Computed values

* zinc-blende SiGe [F-43m], B on Ge's site next to interstitial H, an ordered alloy, charge 0, C3v symmetry, local vibrational mode: the highest of 6, an asymmetric B-H-Si stretch: r2SCAN (remark: rough, as the stretch pulls hard on its neighbours) harmonic wavenumber 1875 cm-1, harmonic wavenumber (64-site cell, one k-point) 1874 cm-1, harmonic wavenumber (D in place of the defect's H) 1338 cm-1
* otherwise H-covered Si(001)-2×1, band of the bend of SiH bonded to two Si (the higher in wavenumber of 2 such; one mode per cell) at the reacting site after the step Cl* + H* → HCl(g) (with both atoms from the first of two neighbouring top atoms that aren't dimerised (SiH-Cl and SiH-H); each site atom also has an outer H), 2.4 nm² cell: PBEsol (remark: the product may have lower forms) harmonic wavenumber 616 cm-1
* amorphous SiO2 slab bearing 4.1 OH per square nanometer of surface, band of the O-H stretch of weakly hydrogen-bonded OH bonded to Si (one mode per cell) at the reacting site before the step O-H* + O-Hf(NEtMe)3* → (O)2Hf(NEtMe)2* + HNEtMe (earlier: Hf(NEtMe)4 binds at O-H and loses NEtMe as HNEtMe), 1.5 nm² surface cell: PBEsol (remark: such values missed their lab check in r2SCAN+rVV10; one small patch, and a learned potential made the glass) harmonic wavenumber 3605 cm-1
* α-Al2O3(0001) (hydroxylated, bridging OH: 15.3 nm⁻²), band of the O-H stretch of hydrogen-bonded OH bonded to two Al (one mode per cell) at the reacting site after the step O-H* + O-HfCl3* → (O)2HfCl2* + HCl (earlier: HfCl4 binds at O-H and loses Cl as HCl), 1.4 nm² surface cell: PBEsol (remark: such values missed their lab check in r2SCAN+rVV10; the product may have lower forms) harmonic wavenumber 3499 cm-1